Calculated properties

Calculations on a Ga atom (bonded to 5 O; to 4 O without the defect; 3.85 Å from the defect) at an O vacancy holding one H (charge -1; as H on metal; the missing O was bonded to 1 In, 1 Ga and 1 Zn; nearest metals Zn at 1.6 Å, In at 2.0 Å, Ga at 2.5 Å, Zn at 3.1 Å and Zn at 3.5 Å) in amorphous InGaZnO4 (cooled at 270 K/ps) with HSE06 on r2SCAN geometries (remark: such values missed their lab check; a learned potential made the glass; it may ionize in a larger cell; metals trap two of the electrons, and in HSE06 such forms are almost never as stable as charge +1; includes a lasting rearrangement of the glass; the sign means little, as η is near 1) yield a ⁷¹Ga C_Q of -17.2 MHz.
Calculations on a Ga atom (bonded to 5 O; 2.91 Å from the defect) at an O vacancy holding one H (charge -1; as H on metal; the missing O was bonded to 3 Ga; nearest metals Ga at 1.3 Å, Ga at 1.6 Å, Ga at 2.6 Å, Ga at 3.5 Å and Ga at 3.5 Å) in amorphous Ga2O3 with r²SCAN (remark: such values missed their lab check; a learned potential made the glass; metals trap two of the electrons, and in HSE06 such forms are almost never as stable as charge +1) yield a ⁷¹Ga C_Q of 19.8 MHz and an EFG asymmetry parameter η of 0.41.
Calculations on a Ga atom (bonded to 4 O; 2.40 Å from the defect) at interstitial H (charge +1; as a hydroxyl; nearest metals Ga at 2.4 Å, In at 2.5 Å, Ga at 2.7 Å, Ga at 2.8 Å and In at 3.2 Å) in amorphous phase of In-Ga-Zn-O with 2:2:1 cation stoichiometry with r²SCAN (remark: such values missed their lab check; a learned potential made the glass) yield a ⁷¹Ga C_Q of -20.5 MHz and an EFG asymmetry parameter η of 0.56.
Calculations on a Ga atom (bonded to 4 O; 2.90 Å from the defect) at interstitial H (charge -1; as a hydroxyl; nearest metals Zn at 2.4 Å, Ga at 2.9 Å, In at 2.9 Å, In at 2.9 Å and In at 3.0 Å) in amorphous phase of In-Ga-Zn-O with 2:1:1 cation stoichiometry with r²SCAN (remark: such values missed their lab check; a learned potential made the glass; it may ionize in a larger cell; metals trap two of the electrons, and in HSE06 such forms are almost never as stable as charge +1) yield a ⁷¹Ga C_Q of -16.8 MHz and an EFG asymmetry parameter η of 0.59.
With r2SCAN with semicore states, we obtain for a Ga atom (bonded to 4 O at 1.84 to 1.89 Å) in amorphous phase of In-Ga-Zn-O with 1:3:2 cation stoichiometry (pristine, quenched model 1) (remark: such values missed their lab check; a learned potential made the glass) a ⁷¹Ga C_Q of -12.2 MHz.
With r²SCAN, we obtain for a Ga atom (bonded to 4 O at 1.83 to 1.88 Å) (the higher in coupling of 2 such) in amorphous phase of In-Ga-Zn-O with 1:2:1 cation stoichiometry (pristine, quenched model 4) (remark: such values missed their lab check; a learned potential made the glass) a ⁷¹Ga C_Q of 14.6 MHz and an EFG asymmetry parameter η of 0.18.
With r²SCAN, we obtain for a Ga atom (bonded to 4 O; 3.27 Å from the defect) at an O vacancy holding one H (charge +1; as H on metal; the missing O was bonded to 1 Ga and 2 Zn; nearest metals Ga at 1.8 Å, Zn at 1.9 Å, Zn at 2.3 Å, Zn at 2.6 Å and Ga at 3.3 Å) in amorphous In-Ga-Zn oxide (In:Ga:Zn = 1:3:6) (remark: such values missed their lab check; a learned potential made the glass) a ⁷¹Ga C_Q of 25.3 MHz and an EFG asymmetry parameter η of 0.27.
With LAK on r2SCAN geometries, we obtain for a Ga atom (bonded to 5 O; to 4 O without the defect; 2.51 Å from the defect) at interstitial H (charge -1; as a hydroxyl; nearest metals Zn at 2.5 Å, Ga at 2.5 Å, In at 2.7 Å, In at 2.8 Å and Ga at 3.0 Å) in amorphous phase of In-Ga-Zn-O with 3:2:1 cation stoichiometry (remark: such values missed their lab check; a learned potential made the glass; metals trap two of the electrons, and in HSE06 such forms are almost never as stable as charge +1) a ⁷¹Ga C_Q of -17.5 MHz.
Calculations on a Ga atom (bonded to 4 O; 3.65 Å from the defect) at interstitial H (charge +1; as a hydroxyl; nearest metals Zn at 2.5 Å, Zn at 2.6 Å, Zn at 2.6 Å, Zn at 2.9 Å and Zn at 3.0 Å) in amorphous phase of In-Ga-Zn-O with 1:1:2 cation stoichiometry with HSE06 on r2SCAN geometries (remark: such values missed their lab check; a learned potential made the glass; includes a lasting rearrangement of the glass; the sign means little, as η is near 1) yield a ⁷¹Ga C_Q of -13.3 MHz.
With LAK on r2SCAN geometries, we obtain for a Ga atom (bonded to 4 O; 2.43 Å from the defect) at interstitial H (charge -1; as a hydroxyl; nearest metals Ga at 2.4 Å, Zn at 2.6 Å, In at 2.8 Å, In at 2.9 Å and Ga at 3.2 Å) in amorphous phase of In-Ga-Zn-O with 1:4:1 cation stoichiometry (remark: such values missed their lab check; a learned potential made the glass; metals trap two of the electrons, and in HSE06 such forms are almost never as stable as charge +1) a ⁷¹Ga C_Q of 11.2 MHz.
Calculations on a Ga atom (bonded to 4 O at 1.82 to 1.89 Å) in a-GaZnO (Ga:Zn = 1:2) (pristine, quenched model 2) with r²SCAN (remark: such values missed their lab check; a learned potential made the glass) yield a ⁷¹Ga C_Q of -10.9 MHz and an EFG asymmetry parameter η of 0.59.
With r²SCAN, we obtain for a Ga atom (bonded to 5 O; to 4 O without the defect; 3.25 Å from the defect) at an O vacancy holding one H (charge -1; as H on metal; the missing O was bonded to 2 In and 2 Zn; nearest metals In at 1.3 Å, In at 1.7 Å, In at 2.8 Å, Zn at 3.8 Å and Ga at 3.8 Å) in amorphous phase of In-Ga-Zn-O with 3:1:2 cation stoichiometry (remark: such values missed their lab check; a learned potential made the glass; metals trap two of the electrons, and in HSE06 such forms are almost never as stable as charge +1) a ⁷¹Ga C_Q of -15.5 MHz and an EFG asymmetry parameter η of 0.24.
Calculations on a Ga atom (bonded to 4 O; 2.50 Å from the defect) at interstitial H (charge -1; as H on metal; nearest metals In at 1.9 Å, In at 1.9 Å, Ga at 2.5 Å, Ga at 2.6 Å and In at 3.2 Å) in amorphous In-Ga oxide (In:Ga = 2:1) with HSE06 on r2SCAN geometries (remark: such values missed their lab check; a learned potential made the glass; usually not the lowest form at this charge; includes a lasting rearrangement of the glass) yield a ⁷¹Ga C_Q of 31.8 MHz.
Calculations on a Ga atom (bonded to 5 O; 3.84 Å from the defect) at an O vacancy (charge 0; the missing O was bonded to 1 In and 2 Ga; nearest metals Ga at 1.6 Å, Ga at 1.7 Å, In at 2.2 Å, In at 3.3 Å and Ga at 3.5 Å) in a-InGaO (In:Ga = 1:2) with r²SCAN (remark: such values missed their lab check; a learned potential made the glass) yield a ⁷¹Ga C_Q of 18.4 MHz and an EFG asymmetry parameter η of 0.48.
With LAK on r2SCAN geometries, we obtain for a Ga atom (bonded to 6 O; to 5 O without the defect; 2.58 Å from the defect) at interstitial H (charge -1; as a hydroxyl; nearest metals Ga at 2.4 Å, Ga at 2.4 Å, Ga at 2.6 Å, In at 2.9 Å and In at 3.1 Å) in amorphous In-Ga oxide (In:Ga = 1:1) (remark: such values missed their lab check; a learned potential made the glass; it may ionize in a larger cell; metals trap two of the electrons, and in HSE06 such forms are almost never as stable as charge +1; includes a lasting rearrangement of the glass) a ⁷¹Ga C_Q of -4.2 MHz.
Calculations on a Ga atom (bonded to 4 O; 3.08 Å from the defect) at interstitial H (charge +1; as a hydroxyl; nearest metals In at 2.4 Å, In at 2.5 Å, In at 2.6 Å, Ga at 3.1 Å and In at 3.1 Å) in amorphous In-Ga-Zn oxide (In:Ga:Zn = 3:1:1) with r²SCAN (remark: such values missed their lab check; a learned potential made the glass) yield a ⁷¹Ga C_Q of -18.6 MHz and an EFG asymmetry parameter η of 0.36.
With HSE06 on r2SCAN geometries, we obtain for a Ga atom (neighbours O at 1.89, 1.89 and 1.90 Å; H at 1.57 Å; nearest metal Zn at 2.97 Å; 1.57 Å from the defect) at an O vacancy holding two H (charge +2; as one H on metal and a hydroxyl; the missing O was bonded to 3 In and 1 Ga; nearest metals Ga at 1.8 Å, In at 2.3 Å, In at 2.5 Å, In at 2.5 Å and Ga at 3.6 Å) in amorphous phase of In-Ga-Zn-O with 2:1:2 cation stoichiometry (remark: such values missed their lab check; a learned potential made the glass) a ⁷¹Ga C_Q of -16.1 MHz and an EFG asymmetry parameter η of 0.58.
With r²SCAN, we obtain for a Ga atom (bonded to 4 O; 3.23 Å from the defect) at an O vacancy holding one H (charge -1; as H on metal; the missing O was bonded to 1 In, 1 Ga and 2 Zn; nearest metals Zn at 1.6 Å, In at 1.6 Å, Zn at 2.1 Å, Zn at 2.4 Å and Ga at 2.9 Å) in amorphous phase of In-Ga-Zn-O with 1:1:4 cation stoichiometry (remark: such values missed their lab check; a learned potential made the glass; it may ionize in a larger cell; metals trap two of the electrons, and in HSE06 such forms are almost never as stable as charge +1) a ⁷¹Ga C_Q of -7.7 MHz and an EFG asymmetry parameter η of 0.53.
With HSE06 on r2SCAN geometries, we obtain for a Ga atom (bonded to 4 O; 3.88 Å from the defect) at an O vacancy holding one H (charge -1; as H on metal; the missing O was bonded to 3 Ga; nearest metals Ga at 2.1 Å, Ga at 2.2 Å, Ga at 2.3 Å, Ga at 3.1 Å and Ga at 3.7 Å) in a-InGaO (In:Ga = 1:5) (remark: such values missed their lab check; a learned potential made the glass; metals trap two of the electrons, and in HSE06 such forms are almost never as stable as charge +1; includes a lasting rearrangement of the glass) a ⁷¹Ga C_Q of 12.1 MHz.
Calculations on a Ga atom (bonded to 5 O; 2.39 Å from the defect) at interstitial H (charge +1; as a hydroxyl; nearest metals Ga at 2.3 Å, Ga at 2.4 Å, Zn at 2.4 Å, Ga at 2.7 Å and Ga at 2.8 Å) in a-GaZnO (Ga:Zn = 5:1) with r²SCAN (remark: such values missed their lab check; a learned potential made the glass) yield a ⁷¹Ga C_Q of -21.4 MHz and an EFG asymmetry parameter η of 0.50.
Calculations on a Ga atom (bonded to 5 O; to 4 O without the defect; 1.94 Å from the defect) at an O vacancy (charge +2; the missing O was bonded to 3 In and 1 Ga; nearest metals Ga at 1.9 Å, In at 2.3 Å, In at 2.5 Å, In at 2.5 Å and In at 3.4 Å) in a-InGaO (In:Ga = 3:1) with LAK on r2SCAN geometries (remark: such values missed their lab check; a learned potential made the glass; includes a lasting rearrangement of the glass) yield a ⁷¹Ga C_Q of 22.0 MHz.
With HSE06 on r2SCAN geometries, we obtain for a Ga atom (bonded to 4 O; 3.20 Å from the defect) at interstitial H (charge +1; as a hydroxyl; nearest metals In at 2.6 Å, In at 2.6 Å, In at 3.0 Å, In at 3.1 Å and In at 3.2 Å) in amorphous phase of In-Ga-Zn-O with 10:1:1 cation stoichiometry (remark: such values missed their lab check; a learned potential made the glass; includes a lasting rearrangement of the glass; the sign means little, as η is near 1) a ⁷¹Ga C_Q of -15.9 MHz.